When Si [P21/m] (at 4 GPa) is calculated with r2SCAN meta-GGA, the lowest optical phonon at the zone centre (negative if imaginary) is 70.12 cm⁻¹, the mean lattice thermal conductivity at 300 K is 57.10 W/(m K) and the mean lattice thermal conductivity at 300 K with a single isotope of each element is 59.03 W/(m K). As measured, Si (Fd-3m) at ambient pressure has a thermal conductivity of 150 W/(m K) (bulk).

We ran GGA-PBEsol on LiThNS [R-3m, #166] and found that its volume is 17.4 Å³ per atom.

When La2YTl3Se6 [C2/m, #12] is calculated with r2SCAN meta-GGA, the mean distance from La to its 6 nearest neighbours is 3.018 Å and the mean distance from Y to its 6 nearest neighbours is 2.902 Å.

We ran vdW-DF2 on CdZnTe2 [R3m, #160] (remark: doubtful: the gap is so narrow that the bands may be crossed or inverted) and found that its calculated smallest direct gap is 0.052 eV.